Calculations on BaCd4La in F-43m (on the lattice of BaMg4La) with AM05 yield a theoretical energy gap of 0.00 eV.

Calculations on Ga2AlP3 in P63mc with B3PW91 yield a theoretical energy gap of 2.61 eV.